Simulation summary

| formula | symmetry | case | method | remark | result | lab value |
|---|---|---|---|---|---|---|
| Nb3ReSe8 | Cm | - | HSEsol | - | largest spin moment on one atom 0.619 μB | - |
| TiAl3-type TaPd3 | - | Be atom occupying a Pd lattice site (site 2 of 2), 1 in 27 | vdW-DF3-opt1 | doubtful: it includes the strain energy of another functional's geometry | substitution energy 0.98 eV | - |
| Li3PTe4 | Pmn21 | - | hybrid DFT (HSE06) | - | theoretical band gap 1.71 eV | - |
| Pd3Tl2Se2 | R-3m | Te atom occupying a Se lattice site, 1 in 8 | PET-MAD-S 1.6 (machine-learned potential) | - | substitution energy 0.30 eV | - |
| MgFe6Ge4(10-11) slab | R-3m | 8.4 Å film | DFT-PBEsol | - | density of states within about 0.2 eV of the Fermi level 0.930 states/eV per atom; spin polarisation near the Fermi level -37.38 %; largest spin moment on one atom 2.034 μB | - |
| Zr4Se7S | R3m | - | DFT-PBEsol | - | formation energy -1.37 eV/atom | - |
| alpha-GaF3 | - | - | CAM-B3LYP | - | theoretical widest gap near the Fermi level 10.99 eV; theoretical gap between filled and empty levels 10.99 eV | band gap 9.6 eV (rhombohedral) |
| orthorhombic Cu2GeSe3 | Imm2 | Li substituting for Ge, 1 in 5 | hybrid DFT (HSE06) | - | substitution energy 0.13 eV | - |
| NaCl-type CeO(001) slab | - | 14.8 Å film | GAM | - | surface energy 0.77 J/m2 | - |
| SnS | Cmc21 | free-standing 2D crystal, 5 layers | r2SCAN+rVV10 | - | mean distance to the nearest neighbour 2.599 Å; height between the outermost atoms 25.89 Å; mean spacing of the layers 5.736 Å | - |
| PbTi3O7 | P21/m | Ge substituting for Pb, 1 in 4 | DFT-PBEsol | - | substitution energy 0.45 eV | - |
| Co3In2O8 | C2/m | neutral In self-interstitial, 26-atom cell, from the pure elements | r2SCAN+rVV10 | doubtful: it includes the strain energy of another functional's geometry | formation energy 1.06 eV | - |
| MgTm(110) slab | Pm-3m | 5.4 Å film | DFT (r2SCAN) | - | net magnetic moment 0.71 μB/atom | - |
| HgZn3Se4(11-20) slab | P3m1 | 8.1 Å film | DFT (r2SCAN) | - | electron affinity 4.03 eV | - |
| TaVO5 | Pnma | Br substituting for O (site 1 of 4), 1 in 20 | r2SCAN+D3(BJ) | - | net spin moment of the cell 1 μB; largest spin moment on one atom 0.624 μB | - |
| rhombohedral WS2 | - | - | MACE-MPA-0+D3(BJ) (machine-learned potential) | - | elastic constant C44 7.86 GPa; Poisson's ratio (Hill average) 0.243 | - |